Within DFT (r2SCAN), Al$_6$Ga$_{12}$Sn in R-3m, No. 166 is found to have a resistivity × MFP, worst axis of 12.6 ×10⁻¹⁶ Ω m².

Al$_3$Cu$_2$HfNiTi$_2$ in Amm2, No. 38 was studied in DFT (r2SCAN), where its resistivity × MFP, worst axis equals 49.9 ×10⁻¹⁶ Ω m².

Within r2SCAN+rVV10, Sc3BiSb2 in C2/c is found to have a resistivity × MFP, worst axis of 51.5 ×10⁻¹⁶ Ω m².

Within DFT (r2SCAN), hexagonal MnNiGa in P63/mmc is found to have a resistivity × MFP, worst axis of 10.4 ×10⁻¹⁶ Ω m² and a charge-current spin polarization P$_j$ of 37 %.

Within DFT (r2SCAN), Y3HfPd12 in P4/mmm is found to have a resistivity × MFP, worst axis of 28.2 ×10⁻¹⁶ Ω m².

MnPd2Au5 in Pbam was studied in DFT (r2SCAN), where its resistivity × MFP, worst axis equals 18.9 ×10⁻¹⁶ Ω m².

Within DFT (r2SCAN), Rh4CuGa3 in R-3m is found to have a resistivity × MFP, worst axis of 15.0 ×10⁻¹⁶ Ω m².

Within DFT (r2SCAN), AuIn$_2$Mg$_6$ in P-62m, No. 189 is found to have a resistivity × MFP, worst axis of 17.5 ×10⁻¹⁶ Ω m².